{"formula": "Hf0.5Zr0.5O2 with the monoclinic P21/c structure, Al acceptors on 6.25% of the cation sublattice, O-site vacancies (1.56%) providing charge compensation", "case": "εxx = εyy = +1% referred to the polar phase's (001) plane, this phase's own lowest-energy orientation, one SQS realization, Hf15Zr15Al2O63", "xc": "r2SCAN+rVV10", "mean bond length at Hf sites [Å]": 2.115}
{"formula": "tetragonal (P42/nmc) Hf0.5Zr0.5O2", "case": "clamped to the polar phase's (101) plane at -2% biaxial strain, in its own lowest orientation, one quasi-random Hf16Zr16O64 cell", "xc": "r2SCAN+rVV10", "mean bond length at Hf sites [Å]": 2.126}